First-principles data

the gas-phase reaction SiCl4(AsH3) → SiCl4 + AsH3 was studied in PBE0-D3(BJ) (remark: a ligand is only loosely held), where its Si-As distance to the leaving ligand in the reactant equals 4.204 Å, its total Wiberg-Mayer bond order to the leaving ligand equals 0.00, its Bader charge on the leaving ligand in the reactant equals 0.00 e and its electronic dissociation energy to unrelaxed fragments equals 9 kJ/mol.